Within r²SCAN, monoclinic Al1 Au2 (P21/m) (remark: without LO-TO splitting) is found to have a top optical phonon of 287 cm-1.
Within PBEsol, TlAlPAs (Cc) (remark: without LO-TO splitting) is found to have a top optical phonon of 430 cm-1.
monoclinic C3 Pt1 Si3 Sn1 (Pm) was studied in PBEsol (remark: without LO-TO splitting), where its top optical phonon equals 757 cm-1.
tetragonal Cu4 Si1 (I4/m) (under uniaxial strain of +1.5% in the [001] direction) was studied in PBEsol (remark: without LO-TO splitting), where its top optical phonon equals 281 cm-1.
Within PET-OMat-S (machine-learned potential), hexagonal Cr3 N1 (P-6m2) (remark: without LO-TO splitting) is found to have a top optical phonon of 558 cm-1.
Within Stillinger-Weber (force field), Cd4Hg2STe5 (P3m1) (remark: without LO-TO splitting) is found to have a top optical phonon of 309 cm-1.
monoclinic Hf1 Nb1 Se8 Zr2 (C2/m) ((100)-plane biaxial strain: +1%) was studied in r2SCAN+rVV10 (remark: without LO-TO splitting), where its top optical phonon equals 260 cm-1.
cubic Hf1 Ir1 Li1 Si1 (F-43m) was studied in PET-MAD-S 1.6+D3(BJ) (machine-learned potential) (remark: without LO-TO splitting), where its top optical phonon equals 400 cm-1.